Computed values

FeSi2 (space group Fm-3m) by RPBE (remark: doubtful) → magnetic moment per atom 0.1 μB/atom
monoclinic RbCsH$_4$P$_2$O$_8$ (space group No. 6) by AM05 (remark: doubtful: it includes the strain energy of another functional's geometry) → RbH$_2$PO$_4$–CsH$_2$PO$_4$ mixing energy (P21/m endmembers as reference) 1.481 meV per atom
orthorhombic Ru$_5$Si$_3$ (space group No. 55) by r2SCAN → N(E) within ~0.4 eV of E$_F$ 0.671 states/eV per atom
tetragonal Rh$_2$YGe$_2$ (space group No. 139) by r2SCAN → calculated energy gap 0.0 eV
Ge3SSeTe(11-20) surface (space group P3m1), 9.9 Å film by PBEsol → VBM depth below vacuum 4.7 eV
half-Heusler BiCuMg, neutral missing bismuth atom, 24-atom cell by PBE → N(E) within ~0.4 eV of E$_F$ 0.284 states/eV per atom
C14 Laves phase Zn$_2$Mg(10$\bar{1}$0) slab, 8.9 Å film by PBEsol (remark: doubtful) → N(E) within ~0.2 eV of E$_F$ 0.303 states/eV per atom
hexagonal MoN (molybdenum mononitride) (space group No. 194), neutral missing molybdenum atom (site 1 of 2), 32-atom cell, Mo-rich by PBEsol → E$_{form}$ 1.5 eV
orthorhombic Sn$_5$CdO$_6$ (space group No. 25), neutral missing oxygen atom (site 4 of 4), 24-atom cell by r²SCAN+D3(BJ) → N(E) within ~0.4 eV of E$_F$ 0.110 states/eV per atom
tetragonal ZrO$_2$ (zirconia) (space group No. 137), neutral missing oxygen atom, 24-atom cell, Zr-rich by r2SCAN → E$_{form}$ 0.7 eV
Hf$_3$S$_2$Se$_2$Te$_2$, neutral missing hafnium atom (next to 1 S, 3 Se and 2 Te) in a sheet, 27-atom cell by PBE → workfunction 5.7 eV
monoclinic SnHfS$_4$ (space group No. 10), sheet, 2 layers by r²SCAN+D3(BJ) → cleavage energy 0.3 J m⁻²
monoclinic Cd$_9$TeSe$_8$ (space group No. 8), close pair by r2SCAN → calculated largest E$_g$ near the Fermi energy 1.000 eV, calculated E$_{LUMO}$ − E$_{HOMO}$ 1.000 eV
Fe (space group Fm-3m), (001) surface, 10.2 Å film by PBEsol (remark: doubtful) → largest single-site spin moment (m$_{max}$) 2.555 μB
trigonal ordered In$_{0.5}$Ga$_{0.5}$Sb (space group No. 156) by r2SCAN (remark: without LO-TO splitting) → maximum zone-center phonon frequency (no LO-TO splitting) 207 1/cm
tetragonal GeO$_2$ (germanium dioxide) (space group No. 141), (001)-oriented surface, 6.8 Å film by rigid-ion Morse (force field) → E$_{surf}$ 1.6 J m⁻²
MgZn4S4Se (space group R3m), (11-20) surface, 5.9 Å film by PBE → electron affinity χ 3.5 eV
r-boron nitride, sheet, 3 layers by rev-vdW-DF2 → cleavage energy 0.4 J m⁻²
monoclinic NiCoGeSi(100) slab (space group No. 4), 9.1 Å film by WC → calculated energy gap 0.0 eV
rhombohedral ordered CdS$_{0.8}$Se$_{0.2}$ (space group No. 160) by PBE → unit cell dimension a 4.227 Å, c-axis lattice parameter 51.83 Å, density ρ 4.779 g/cm^3, ⟨d$_{NN}$⟩ 2.575 Å, shortest nearest-neighbor distance 2.561 Å
tetragonal Ni$_4$PtFe$_5$(110) slab (space group No. 123), 5.4 Å film by PBEsol (remark: doubtful) → degree of spin polarisation around E$_F$ -62.44 %
wurtzite GaN (space group P63mc), (10-10) surface, 8.3 Å film by PBE0@PBE → VBM depth below vacuum 6.9 eV [expt.: GaN (P63mc): ionisation energy = 7.5 eV (p-type; sum of electron affinity and band gap)]
tetragonal Al$_2$CuNi (space group No. 123), neutral copper-on-aluminum antisite, 32-atom cell by PBE → N(E) within ~0.4 eV of E$_F$ 0.276 states/eV per atom
orthorhombic ordered Si$_{1.5}$Ge$_{0.5}$C (space group No. 44) by PBE → N(E) within ~0.2 eV of E$_F$ 0.128 states/eV per atom
tetragonal tungsten disilicide (space group No. 139), neutral missing tungsten atom, 27-atom cell, W-rich by PET-OMAD-S (machine-learned potential) → E$_{form}$ 3.4 eV
trigonal VTa$_2$N$_3$ (space group No. 143), neutral missing vanadium atom (3-fold site), 36-atom cell, from the pure elements by r2SCAN → E$_{form}$ 4.8 eV
monoclinic NiCoSi$_4$(100) slab (space group No. 12), 18.5 Å film by PBE → workfunction 4.9 eV
orthorhombic ordered Hf$_{0.5}$Ti$_{0.5}$Si$_2$ (space group No. 38), neutral missing silicon atom (site 1 of 4), 30-atom cell by PBE → N(E) within ~0.4 eV of E$_F$ 0.295 states/eV per atom
rhombohedral GaIn$_2$AlO$_6$ (space group No. 146) by MS2 (remark: doubtful: it includes the strain energy of another functional's geometry) → heat of formation -2.0 eV atom⁻¹
NiAs-type CrSb (space group P63/mmc), (10-10) surface, 10.4 Å film by PBEsol → N(E) within ~0.2 eV of E$_F$ 0.435 states/eV per atom, degree of spin polarisation around E$_F$ 51.52 %, largest single-site spin moment (m$_{max}$) 3.222 μB
fluorite-type strontium chloride (space group No. 225), neutral missing strontium atom, 24-atom cell by HSE06 → calculated largest E$_g$ near the Fermi energy 5.999 eV, calculated E$_{LUMO}$ − E$_{HOMO}$ 0.000 eV, net magnetic moment of the simulation cell (spin only) 2 μB, largest single-site spin moment (m$_{max}$) 0.192 μB [expt.: undoped SrCl2 (Fm-3m): band gap = 7.5 eV]
Y2O3 (space group R-3c), (0001) surface, 7.6 Å film by PBE → E$_{surf}$ 1.3 J m⁻² [expt.: Y2O3 (cubic, Ia-3): mean surface energy = 1.66 J/m² (surface enthalpy)]